DFT results

Au3Nb2Ta (P4/mmm, #123) by SG4 -> ΔEf -0.1 eV atom⁻¹
HgAg2GeSe2Te2 (Fmm2, #42) by DFT-PBEsol -> ΔEf -0.1 eV atom⁻¹